First-principles data

At the optB86b-vdW on r²SCAN geometries level, W diffusion by exchange with a vacancy in Al$_{3}$Nb (space group I4/mmm, tetragonal) (begun from W on an Al site and an Al vacancy, lowest pair configuration with W relocated to an Nb site) (remark: not checked against measurements; the host rearranges differently round the pair and the lone vacancy) shows a solute-vacancy binding energy (positive if they attract) of 0.68 eV.

According to RPBE on r²SCAN geometries, Zn diffusion by exchange with a vacancy in AlNTi$_{2}$ (space group P6$_{3}$/mmc, hexagonal) (on the Al sublattice, in a pair with one Al vacancy) (remark: not checked against measurements) has a solute-vacancy binding energy (positive if they attract) of -0.03 eV.

At the DFT (r2SCAN) level, Cd diffusion by exchange with a vacancy in AlRh (space group Pm-3m, cubic) (on the Rh sublattice, in a pair with one Rh vacancy) (remark: not checked against measurements; may not be converged with the cell's size) shows a solute-vacancy binding energy (positive if they attract) of 0.24 eV.

At the DFT (r2SCAN) level, Mn diffusion by exchange with a vacancy in Al$_{3}$Ni$_{2}$ (space group P-3m1, trigonal) (on the Ni sublattice, in a pair with one Ni vacancy) (remark: not checked against measurements) shows a solute-vacancy binding energy (positive if they attract) of 0.14 eV.

According to PBEsol on r²SCAN geometries, Ge diffusion by exchange with a vacancy in RuTi (space group Pm-3m, cubic) (on the Ti sublattice, in a pair with one Ti vacancy) (remark: not checked against measurements) has a solute-vacancy binding energy (positive if they attract) of -0.01 eV.

According to DFT (r2SCAN), Rh diffusion by exchange with a vacancy in AlCTa$_{2}$ (space group P6$_{3}$/mmc, hexagonal) (on the Al sublattice, in a pair with one Al vacancy) (remark: not checked against measurements; the host rearranges differently round the pair and the lone vacancy) has a solute-vacancy binding energy (positive if they attract) of -0.14 eV.

According to DFT (r2SCAN), Re diffusion by exchange with a vacancy in Al$_{3}$Sc (space group Pm-3m, cubic) (on the Al sublattice, in a pair with one Al vacancy) (remark: not checked against measurements) has a solute-vacancy binding energy (positive if they attract) of 0.13 eV.

According to optB86b-vdW on r²SCAN geometries, vanadium diffusion by exchange with a vacancy in Ni$_{3}$Si (space group Pm-3m, cubic) (on the Ni sublattice, in a pair with one Ni vacancy) (remark: not checked against measurements) has a solute-vacancy binding energy (positive if they attract) of 0.05 eV.

According to DFT (r2SCAN), Mg diffusion by exchange with a vacancy in SiTi (space group Pnma, orthorhombic) (on the Si site, paired with a V_Si, axes b < c < a) (remark: not checked against measurements) has a solute-vacancy binding energy (positive if they attract) of 0.05 eV.

At the DFT (r2SCAN) level, Pd migration by the vacancy mechanism in NbN (space group P-6m2) (on Nb's site, paired with a vacancy of Nb) (remark: not checked against measurements) shows a solute-vacancy binding energy (positive if they attract) of 0.19 eV.

According to RPBE on r²SCAN geometries, Hf diffusion by exchange with a vacancy in Ni$_{2}$Si (space group Pnma, orthorhombic) (Ni-substitutional, in a pair with V_Ni, axes chosen so that c > a > b) (remark: not checked against measurements) has a solute-vacancy binding energy (positive if they attract) of 0.37 eV.

According to DFT (r2SCAN), Os diffusion by exchange with a vacancy in CHf (space group Fm-3m, cubic) (on the C sublattice, in a pair with one C vacancy) (remark: not checked against measurements) has a solute-vacancy binding energy (positive if they attract) of 0.60 eV.